Calculated properties

| Crystal | Symmetry | Case | Method | Remark | Result |
|---|---|---|---|---|---|
| beta-Ga2O3 | C2/m | Li on Ga's site next to interstitial Li, charge 0, spin 1/2, on the Ga site with 4 O at a mean 1.84 Å, about C1 symmetry, nucleus: Ga with 4 O at 1.82 to 1.87 Å, 3.26 Å from the atom with the most spin | DD-PBE0 on HSE06 geometries | a lower, rearranged state exists; the isotropic part lacks core polarization | isotropic hf interaction constant a of ⁶⁹Ga -16.0 MHz; Ga-69 dipolar hyperfine constant A$_{dip}$ (A∥ = A$_{iso}$ + 2A_dip) 0.48 MHz |
| aqueous conversion of [Ba(C2H4NO2)(H2O)8]⁺ (capped square antiprismatic, singlet, ligand bound by 1 carboxyl O) to [Ba(C2H4NO2)(H2O)6]⁺ (capped trigonal prismatic, singlet, ligand bound by 1 carboxyl O) | - | balanced by liquid water; ligand, in any protonation state: glycinate | PBE0-D3(BJ)/SMD//B3LYP-D4 with no outer waters | not checked against measurements | ΔG⦵ at 25 °C -10.6 kJ/mol |
| amorphous In-Ga oxide (In:Ga = 1:1) | - | O atom (bonded to 2 In and 1 Ga; 3.03 Å from the defect) at interstitial H (charge -1; as H on metal; nearest metals In at 1.8 Å, In at 2.1 Å, In at 3.1 Å, Ga at 3.3 Å and Ga at 3.3 Å) | r²SCAN | not checked against measurements; a learned potential made the glass; usually not the lowest form at this charge; includes a lasting rearrangement of the glass; without the cell's charged background, about 0.2 eV higher per unit of positive charge; with the core hole its sign may differ | O 1s binding energy shift in the initial-state approximation, relative to the O mean in the pristine film -0.33 eV; initial-state O 1s core-level shift (CLS) from the same atom's binding energy in the pristine structure -0.15 eV |
| Sn-substituted GaAs (F-43m, 3.12% Sn occupancy on the As site, 6.9×10²⁰ cm⁻³) | - | periodic array of neutral dopants, at the undoped r2SCAN lattice, no spin-orbit coupling | r²SCAN | not checked against measurements | Fermi level position below the valence band maximum 0.191 eV; conduction band minimum relative to the Fermi level 0.966 eV |